First-principles data

N vacancy with added 2 F near the interface of pseudomorphic Al0.25Ga0.75N on GaN(0001), 1.0 Å into the Al0.25Ga0.75N from interface 1, the Ga face, (0001), of GaN against Al0.25Ga0.75N by HISS (remark: one site in one model; not checked against measurements) -> E$_b$ relative to 2 free F atoms (positive if bound), at fixed charge q = +1 8.53 eV, energy gained on binding 2 isolated fluorine atoms, Fermi level at the VBM of GaN 6.71 eV, E$_b$(2 F), free-atom reference, positive if bound, E$_F$ = E$_{VBM}$ + E$_g$/2 of GaN 8.53 eV, E$_b$(2 F), free-atom reference, positive if bound, E$_F$ at E$_C$(GaN) 7.77 eV